Calculated properties

Within rVV10, triclinic Ti3PtS4Se2Te2 [P1] (same cell size and shape as Sn3PtS4Se2Te2) (remark: doubtful: a control may not isolate what it is meant to, or may not be quite as described; without LO-TO splitting) is found to have a maximum zone-center phonon frequency (no LO-TO splitting) of 376 cm^-1.
Within MACE-MPA-0+D3(BJ) (machine-learned potential), CdI2-type NiO2 (remark: doubtful: it relaxed to a cell whose proportions differ from the given one's by over 8%; without LO-TO splitting) is found to have a maximum zone-center phonon frequency (no LO-TO splitting) of 612 cm^-1.
monoclinic W4Nb3Mo [Cm] ((001) in-plane biaxial strain of -0.75%) was studied in r²SCAN (remark: without LO-TO splitting), where its maximum zone-center phonon frequency (no LO-TO splitting) equals 286 cm^-1.
Within PBEsol, monoclinic LiSnBr3 [P21/m] (remark: without LO-TO splitting) is found to have a maximum zone-center phonon frequency (no LO-TO splitting) of 334 cm^-1.
trigonal Ti6C [P-31m] was studied in PBEsol (remark: without LO-TO splitting), where its maximum zone-center phonon frequency (no LO-TO splitting) equals 611 cm^-1.
cubic MnPt2Ga [Fm-3m] was studied in r²SCAN (remark: without LO-TO splitting), where its maximum zone-center phonon frequency (no LO-TO splitting) equals 219 cm^-1.
Within rev-vdW-DF2, monoclinic GeSSe [P21/m] (remark: without LO-TO splitting) is found to have a maximum zone-center phonon frequency (no LO-TO splitting) of 329 cm^-1.
rhombohedral Sr2AsCl [R-3m] ((0001) in-plane biaxial strain of +3%) was studied in PBEsol (remark: without LO-TO splitting), where its maximum zone-center phonon frequency (no LO-TO splitting) equals 153 cm^-1.